DFT results

At the r2SCAN level, MoW$_{5}$ in #12 shows an absorptive part of the interband relative permittivity at 3 eV of 21 and an absorptive part of the interband relative permittivity at 5 eV of 22.

At the r2SCAN level, GaZn$_{6}$Mg$_{12}$ in #148 shows an absorptive part of the interband relative permittivity at 0.5 eV of 202, an absorptive part of the interband relative permittivity at 0.75 eV of 120, an absorptive part of the interband relative permittivity at 1 eV of 70, an absorptive part of the interband relative permittivity at 1.25 eV of 50, an absorptive part of the interband relative permittivity at 1.5 eV of 39 and an absorptive part of the interband relative permittivity at 2 eV of 16.

According to r2SCAN, Ga3Al13 in Amm2 has an absorptive part of the interband relative permittivity at 0.5 eV of 220, an absorptive part of the interband relative permittivity at 0.75 eV of 68, an absorptive part of the interband relative permittivity at 1 eV of 30, an absorptive part of the interband relative permittivity at 1.25 eV of 24, an absorptive part of the interband relative permittivity at 1.5 eV of 34 and an absorptive part of the interband relative permittivity at 2 eV of 27.

According to r2SCAN, KAu4Sn2 in I-4c2 has an absorptive part of the interband relative permittivity at 3 eV of 11 and an absorptive part of the interband relative permittivity at 5 eV of 4.0.

At the r2SCAN level, PdHf$_{4}$C$_{3}$ in #166 shows an absorptive part of the interband relative permittivity at 3 eV of 9.6 and an absorptive part of the interband relative permittivity at 5 eV of 8.2.

According to r2SCAN, BaMg5In7 in Imm2 has an absorptive part of the interband relative permittivity at 0.5 eV of 148, an absorptive part of the interband relative permittivity at 0.75 eV of 92, an absorptive part of the interband relative permittivity at 1 eV of 62, an absorptive part of the interband relative permittivity at 1.25 eV of 39, an absorptive part of the interband relative permittivity at 1.5 eV of 32 and an absorptive part of the interband relative permittivity at 2 eV of 27.

According to r2SCAN+U, MnAgO$_{3}$ in #65 has an absorptive part of the interband relative permittivity at 0.5 eV of 4.2, an absorptive part of the interband relative permittivity at 0.75 eV of 4.5, an absorptive part of the interband relative permittivity at 1 eV of 4.8, an absorptive part of the interband relative permittivity at 1.25 eV of 4.0, an absorptive part of the interband relative permittivity at 1.5 eV of 8.7 and an absorptive part of the interband relative permittivity at 2 eV of 8.6.

At the r2SCAN level, Zn$_{2}$PtCa in #62 shows an absorptive part of the interband relative permittivity at 3 eV of 11 and an absorptive part of the interband relative permittivity at 5 eV of 5.2.

According to r2SCAN, Al$_{3}$Pd$_{2}$Ti in #123 has an absorptive part of the interband relative permittivity at 3 eV of 12 and an absorptive part of the interband relative permittivity at 5 eV of 7.2.

According to r2SCAN, ZnMgBa$_{2}$ in #123 has an absorptive part of the interband relative permittivity at 3 eV of 5.8 and an absorptive part of the interband relative permittivity at 5 eV of 2.2.

At the r2SCAN level, Al$_{5}$Mg in #1 shows an absorptive part of the interband relative permittivity at 0.5 eV of 195, an absorptive part of the interband relative permittivity at 0.75 eV of 139, an absorptive part of the interband relative permittivity at 1 eV of 85, an absorptive part of the interband relative permittivity at 1.25 eV of 55, an absorptive part of the interband relative permittivity at 1.5 eV of 35 and an absorptive part of the interband relative permittivity at 2 eV of 15.

At the r2SCAN level, Ni$_{5}$Pu in #191 shows an absorptive part of the interband relative permittivity at 3 eV of 14 and an absorptive part of the interband relative permittivity at 5 eV of 6.7.

According to r2SCAN, InTiHf$_{2}$B in #123 has an absorptive part of the interband relative permittivity at 0.5 eV of 58, an absorptive part of the interband relative permittivity at 0.75 eV of 20, an absorptive part of the interband relative permittivity at 1 eV of 9.2, an absorptive part of the interband relative permittivity at 1.25 eV of 8.9, an absorptive part of the interband relative permittivity at 1.5 eV of 13 and an absorptive part of the interband relative permittivity at 2 eV of 17.

According to r2SCAN, AgRh$_{2}$B in #164 has an absorptive part of the interband relative permittivity at 3 eV of 8.6 and an absorptive part of the interband relative permittivity at 5 eV of 6.8.

According to r2SCAN, Fe$_{6}$LuGe$_{6}$ in #191 has an absorptive part of the interband relative permittivity at 0.5 eV of 52, an absorptive part of the interband relative permittivity at 0.75 eV of 44, an absorptive part of the interband relative permittivity at 1 eV of 37, an absorptive part of the interband relative permittivity at 1.25 eV of 28, an absorptive part of the interband relative permittivity at 1.5 eV of 27 and an absorptive part of the interband relative permittivity at 2 eV of 22.

At the r2SCAN level, CuLaSrGe$_{3}$ in #69 shows an absorptive part of the interband relative permittivity at 3 eV of 14 and an absorptive part of the interband relative permittivity at 5 eV of 7.9.

At the r2SCAN level, PdMgY$_{2}$ in #123 shows an absorptive part of the interband relative permittivity at 0.5 eV of 78, an absorptive part of the interband relative permittivity at 0.75 eV of 52, an absorptive part of the interband relative permittivity at 1 eV of 27, an absorptive part of the interband relative permittivity at 1.25 eV of 19, an absorptive part of the interband relative permittivity at 1.5 eV of 14 and an absorptive part of the interband relative permittivity at 2 eV of 11.

According to r2SCAN, Ga$_{3}$Pd$_{12}$Sb in #123 has an absorptive part of the interband relative permittivity at 3 eV of 13 and an absorptive part of the interband relative permittivity at 5 eV of 5.5.

According to r2SCAN, Zr$_{5}$HfN$_{6}$ in #12 has an absorptive part of the interband relative permittivity at 0.5 eV of 37, an absorptive part of the interband relative permittivity at 0.75 eV of 9.8, an absorptive part of the interband relative permittivity at 1 eV of 4.0, an absorptive part of the interband relative permittivity at 1.25 eV of 2.1, an absorptive part of the interband relative permittivity at 1.5 eV of 1.3 and an absorptive part of the interband relative permittivity at 2 eV of 0.72.

According to r2SCAN, ZnPtNiZr in #119 has an absorptive part of the interband relative permittivity at 0.5 eV of 61, an absorptive part of the interband relative permittivity at 0.75 eV of 46, an absorptive part of the interband relative permittivity at 1 eV of 32, an absorptive part of the interband relative permittivity at 1.25 eV of 24, an absorptive part of the interband relative permittivity at 1.5 eV of 27 and an absorptive part of the interband relative permittivity at 2 eV of 25.

At the r2SCAN level, IrLaC in #131 shows an absorptive part of the interband relative permittivity at 3 eV of 9.9 and an absorptive part of the interband relative permittivity at 5 eV of 6.0.

At the r2SCAN level, Zn$_{2}$MgCe in #225 shows an absorptive part of the interband relative permittivity at 3 eV of 14 and an absorptive part of the interband relative permittivity at 5 eV of 5.7.

According to r2SCAN, Ga$_{3}$CrTi$_{4}$ in #139 has an absorptive part of the interband relative permittivity at 3 eV of 20 and an absorptive part of the interband relative permittivity at 5 eV of 8.9.

At the r2SCAN level, Al$_{2}$Pt$_{3}$Pd$_{2}$ in #12 shows an absorptive part of the interband relative permittivity at 0.5 eV of 67, an absorptive part of the interband relative permittivity at 0.75 eV of 47, an absorptive part of the interband relative permittivity at 1 eV of 36, an absorptive part of the interband relative permittivity at 1.25 eV of 28, an absorptive part of the interband relative permittivity at 1.5 eV of 24 and an absorptive part of the interband relative permittivity at 2 eV of 21.